Calculated properties

Compound; Case; Theory; Remark; Change in the ferromagnetic slab's spin magnetic moment on monolayer formation [μB per molecule]
bare Ni(111); ordered monolayer of the alkyne C8H6 (R-C≡CH → RCC* + ½ H2, R = phenyl), 3.85 molecules per nm², 2 per cell; BEEF-vdW on rev-vdW-DF2 geometries; "not checked against measurements; uncertain by about 0.2 μB"; -1.3